First-principles data

At the BLYP level, a (001) film of CsNaZnS2 (about 8 Å thick (on the ordered crystal's own axes)) shows an E_vac − E_CBM of 1.6 eV.
According to HSEsol, ClO₂SbSr(010) surface (P2₁/m) (8.3 Å film) has an E_vac − E_CBM of 2.0 eV.